| compound | space group | method | result |
|---|---|---|---|
| tetragonal Ba2LaAg2TaO8 | P4/mmm | r2SCAN | electrons per atom (filled shells, La 4f) 0.2; band centre from the Fermi level (filled shells, La 4f) -2.62 eV; electrons per atom (filled shells, Ta 5d) 2.4; band centre from the Fermi level (filled shells, Ta 5d) -5.02 eV; electrons per atom (filled shells, O 2p) 5.0; band centre from the Fermi level (filled shells, O 2p) -3.50 eV |
| orthorhombic SrFeAl4 | Pmma | r2SCAN | plasma frequency 2.62 eV; rms Fermi velocity 4.10 ×10⁵ m/s; resistivity times mean free path 31.5 ×10⁻¹⁶ Ω m²; lowest plasma frequency 1.53 eV; highest plasma frequency 3.54 eV; resistivity times mean free path along best axis 16.9 ×10⁻¹⁶ Ω m² |
| Sr2Pt3Zn4Ga | P-4m2 | r2SCAN | formation energy -0.7 eV per atom |
| rhombohedral Ca2Ni6SiP | R-3m | r2SCAN | interband ε2 (3 eV) 7.3; interband ε2 (5 eV) 5.1 |